When an In atom (bonded to 4 O; to 5 O without the defect; 2.67 Å from the defect) at an O vacancy (charge +2; the missing O was bonded to 2 In and 2 Ga; nearest metals Ga at 2.2 Å, In at 2.3 Å, Ga at 2.3 Å, In at 2.7 Å and Zn at 3.0 Å) in amorphous InGaZnO4 (a-InGaZnO4) is calculated with r2SCAN (remark: not checked against measurements; a learned potential made the glass; includes a lasting rearrangement of the glass; without the cell's charged background, about 0.2 eV higher per unit of positive charge; with the core hole its sign may differ), the initial-state indium 1s core-electron binding energy minus its mean value in the film without defects is -0.11 eV and the In 1s binding energy shift in the initial-state approximation, relative to the same atom without the defect is 0.05 eV.
When an In atom (bonded to 6 O; 2.62 Å from the defect) at interstitial H (charge -1; as a hydroxyl; nearest metals In at 2.6 Å, In at 2.6 Å, In at 2.6 Å, In at 2.8 Å and In at 3.1 Å) in a-InGaO (In:Ga = 3:1) is calculated with r2SCAN (remark: not checked against measurements; a learned potential made the glass; it may ionize in a larger cell; metals trap two of the electrons, and in HSE06 such forms are almost never as stable as charge +1; includes a lasting rearrangement of the glass; without the cell's charged background, about 0.2 eV higher per unit of positive charge; with the core hole its sign may differ), the initial-state indium 1s core-electron binding energy minus its mean value in the film without defects is -0.51 eV and the In 1s binding energy shift in the initial-state approximation, relative to the same atom without the defect is -0.30 eV.
When an In atom (neighbours O at 2.15, 2.16, 2.16, 2.28 and 2.35 Å; H at 1.93 Å; nearest metal Ga at 3.14 Å; 1.93 Å from the defect) at an O vacancy holding two H (charge +2; as one H on metal and a hydroxyl; the missing O was bonded to 4 In; nearest metals In at 2.1 Å, In at 2.3 Å, In at 2.6 Å, In at 2.6 Å and In at 3.3 Å) in a-In–Ga–Zn–O with cation ratio In:Ga:Zn = 4:2:3 is calculated with r2SCAN (remark: not checked against measurements; a learned potential made the glass; without the cell's charged background, about 0.2 eV higher per unit of positive charge; with the core hole its sign may differ), the initial-state indium 1s core-electron binding energy minus its mean value in the film without defects is 0.40 eV and the In 1s binding energy shift in the initial-state approximation, relative to the same atom without the defect is 0.41 eV.
We ran r2SCAN on an In atom (bonded to 6 O; 3.96 Å from the defect) at interstitial H (charge -1; as a hydroxyl; nearest metals In at 2.5 Å, Zn at 2.6 Å, In at 2.7 Å, In at 2.7 Å and In at 3.0 Å) in amorphous In-Ga-Zn oxide (In:Ga:Zn = 4:1:1) (remark: not checked against measurements; a learned potential made the glass; it may ionize in a larger cell; metals trap two of the electrons, and in HSE06 such forms are almost never as stable as charge +1; without the cell's charged background, about 0.2 eV higher per unit of positive charge; with the core hole its sign may differ) and found that its initial-state indium 1s core-electron binding energy minus its mean value in the film without defects is -0.76 eV and its In 1s binding energy shift in the initial-state approximation, relative to the same atom without the defect is -0.10 eV.
We ran r2SCAN on an In atom (with a share of the trapped electrons; neighbours O at 2.19, 2.20 and 2.21 Å; nearest metal Zn at 2.75 Å; 1.45 Å from the defect) at an O vacancy (charge 0; the missing O was bonded to 1 In, 1 Ga and 2 Zn; nearest metals In at 1.4 Å, Zn at 1.8 Å, Zn at 2.6 Å, Ga at 3.0 Å and Ga at 3.6 Å) in a-In–Ga–Zn–O with cation ratio In:Ga:Zn = 3:1:2 (remark: not checked against measurements; a learned potential made the glass; with the core hole its sign may differ) and found that its initial-state indium 1s core-electron binding energy minus its mean value in the film without defects is 0.32 eV and its In 1s binding energy shift in the initial-state approximation, relative to the same atom without the defect is -0.07 eV.
When an In atom (bonded to 4 O; 3.57 Å from the defect) at an O vacancy (charge 0; the missing O was bonded to 3 In; nearest metals In at 1.8 Å, In at 2.0 Å, In at 2.0 Å, Ga at 3.2 Å and In at 3.6 Å) in a-InGaO (In:Ga = 1:1) is calculated with r2SCAN (remark: not checked against measurements; a learned potential made the glass; with the core hole its sign may differ), the initial-state indium 1s core-electron binding energy minus its mean value in the film without defects is -0.40 eV and the In 1s binding energy shift in the initial-state approximation, relative to the same atom without the defect is 0.09 eV.
We ran r2SCAN on an In atom (neighbours O at 2.09, 2.11, 2.18, 2.26 and 2.47 Å; H at 1.83 Å; nearest metal In at 3.09 Å; 1.83 Å from the defect) at an O vacancy holding two H (charge 0; as two H on metals; the missing O was bonded to 4 In; nearest metals In at 1.8 Å, In at 2.4 Å, In at 2.5 Å, In at 3.1 Å and In at 3.7 Å) in amorphous In2O3 (a-In2O3) (remark: not checked against measurements; a learned potential made the glass; with the core hole its sign may differ) and found that its initial-state indium 1s core-electron binding energy minus its mean value in the film without defects is 0.09 eV and its In 1s binding energy shift in the initial-state approximation, relative to the same atom without the defect is -0.18 eV.
When an In atom (bonded to 5 O; to 6 O without the defect; 2.30 Å from the defect) at an O vacancy (charge +2; the missing O was bonded to 1 In and 2 Ga; nearest metals Ga at 2.2 Å, In at 2.3 Å, Ga at 2.4 Å, Ga at 3.4 Å and Zn at 3.5 Å) in a-In–Ga–Zn–O with cation ratio In:Ga:Zn = 2:3:1 is calculated with r2SCAN (remark: not checked against measurements; a learned potential made the glass; without the cell's charged background, about 0.2 eV higher per unit of positive charge; with the core hole its sign may differ), the initial-state indium 1s core-electron binding energy minus its mean value in the film without defects is 0.61 eV and the In 1s binding energy shift in the initial-state approximation, relative to the same atom without the defect is 0.58 eV.